Compound & Space group & System & lab value & Functional & Result \\
\hline
Zn$_3$MgSr$_2$ & Imm2 & - & - & r2SCAN meta-GGA & bulk resistivity times mean free path along the axis where the product is largest 14.6 ×10⁻¹⁶ Ω m² \\
Fe3O4 & P21 & - & Fe3O4 (inverse spinel, Fd-3m): saturation moment per atom 0.586 μB (low temperature) & r²SCAN+U & net spin moment 0.71 μ_B/atom \\
SnGaNi$_2$La & P4/nmm & 119Sn Mössbauer parameters & - & r2SCAN meta-GGA & δ(Sn) relative to CaSnO$_3$ or SnO$_2$ 1.72 mm/s; quadrupolar splitting for Sn -0.22 mm/s; principal EFG component V$_{zz}$ at the Sn site 2.69 ×10²¹ V/m²; quadrupole asymmetry parameter for tin 0.00 \\
MgNi3In2 & P6/mmm & - & - & r2SCAN meta-GGA & wavelength of the reflectance dip 390 nm; dip reflectivity R$_{dip}$ 40 % \\
Pu$_2$NpTl$_3$Te$_6$ & C2/m & - & - & r²SCAN+rVV10 shifted to the HSE06 gap & refractive index for 589 nm light polarised at an angle of 45° to the b-axis 3.04; refractive index n for 589 nm light polarised at 21° to the c axis 3.14; principal refractive index at 589 nm (44° from a) 3.30 \\
La2Pd2Au & Cmmm & - & - & r2SCAN meta-GGA & Drude plasma frequency 4.22 eV; square root of the mean-square Fermi velocity 4.89 ×10⁵ m/s; ρλ 14.3 ×10⁻¹⁶ Ω m²; lowest plasma frequency ω$_p$ 4.06 eV; maximum plasma frequency 4.49 eV; ρλ product along the best axis 12.8 ×10⁻¹⁶ Ω m² \\
Bi$_2$CaSb & P4/mmm & 121Sb Mössbauer parameters & - & r²SCAN+rVV10 & Sb Mössbauer isomer shift with respect to InSb -2.61 mm/s; nuclear quadrupole coupling constant of antimony -12.01 mm/s; principal EFG component V$_{zz}$ at the Sb site 27.4 ×10²¹ V/m²; quadrupole asymmetry parameter for antimony 0.00 \\
Cs2KLaF6 & P21/c & - & - & r2SCAN meta-GGA & effective electron mass along c* 0.50 m₀; electron mass parallel to the b-axis 0.50 m₀; a-axis electron effective mass 0.52 m₀ \\
kesterite ZnCu$_2$SiSe$_4$ & - & - & - & r2SCAN meta-GGA & rate of change of the band gap with pressure 67.0 meV/GPa; theoretical hydrostatic deformation potential of the gap (dE_g/dlnV) -4.78 eV; theoretical dE_g^dir/d ln V -4.78 eV; incompressibility K 71.3 GPa \\
Ca$_2$Sr$_3$Ba$_2$ & C2/m & - & - & r2SCAN meta-GGA & V/N 55.1 Å^3/atom \\
Ga$_2$Mg$_3$Cl$_8$ & C2/m & - & - & r²SCAN+rVV10 & E$_{form}$ -1.75 eV atom⁻¹ \\
Al$_2$Ga$_8$In & C2/m & - & - & r2SCAN meta-GGA & D(E$_F$) 0.33 per eV per atom \\
VO(H2PO2)2·H2O & C2/c & - & - & r²SCAN+U+rVV10 & V/N 9.9 Å^3/atom \\
AgCo(SeO3)2 & Pna21 & - & - & r²SCAN+U & conduction-band density-of-states effective mass 0.99 m₀; effective density of states at the conduction band edge at 300 K 2.5e+19 cm⁻³; energy separation between the two lowest conduction bands 0.25 eV; hole eff. mass 3.9 m₀; hole DOS mass m$_{dh}$ 4.2 m₀; effective density of states for holes at T = 300 K 2.2e+20 cm⁻³ \\
Ca2PaRh2 & C2/c & - & - & r2SCAN meta-GGA & real part of the dielectric function at 633 nm 0.93; imaginary relative permittivity (2nk) at 633 nm 16 \\
Mo$_8$WTa$_3$ & Immm & - & - & r2SCAN meta-GGA & E$_{form}$ -0.14 eV atom⁻¹ \\
MnBeCa$_2$O$_5$ & Cmc2$_1$ & - & - & r²SCAN+U shifted to the HSE06 gap & threshold energy for direct absorption of 1 per micrometer 3.45 eV; theoretical blueshift of the absorption onset from the bandgap 0.52 eV; threshold energy for direct absorption of 10 per micrometer 3.89 eV; optical absorption coefficient for vertical transitions at a wavelength of 589 nm 0.00 per μm; ideal solar conversion efficiency of a 0.5 micron thick PV cell without phonon-assisted absorption 1.2 % \\
Sn$_2$Rh$_3$Y & P6mm & - & - & r2SCAN meta-GGA & spectral reflectance R(λ) at 450 nm 43 %; spectral reflectance R(λ) at 550 nm 49 %; spectral reflectance R(λ) at 633 nm 59 %; spectral reflectance R(λ) at 650 nm 60 % \\
RbPH & P1 & - & - & r²SCAN+rVV10 & average electron effective mass 0.54 m₀ \\
In$_2$Rh$_3$Mn & Cmmm & - & - & r2SCAN meta-GGA & D(E$_F$) 0.21 per eV per atom \\
WIn$_2$O$_6$ & Pnnm & - & - & r2SCAN meta-GGA & single-crystal elastic constant C11 112 GPa; single-crystal elastic constant C12 81.5 GPa; single-crystal elastic constant C13 109 GPa; single-crystal elastic constant C22 253 GPa; single-crystal elastic constant C23 114 GPa; single-crystal elastic constant C33 243 GPa \\
SnCs$_2$ICl$_3$ & I4mm & - & - & HSE06 hybrid DFT & theoretical band gap 2.05 eV \\
ZnNi$_4$Co$_2$ & C2/m & - & - & r2SCAN meta-GGA & bulk elastic modulus 201 GPa \\
Cs5P5Se12 & P-4 & - & - & r²SCAN+rVV10 shifted to the HSE06 gap & long-wavelength refractive index 2.34; electronic dielectric constant 5.48; optical constant n at 589 nm 2.57; birefringence Δn at long wavelengths 0.046; birefringence at a wavelength of 589 nm 0.121; threshold energy for direct absorption of 1 per micrometer 2.51 eV \\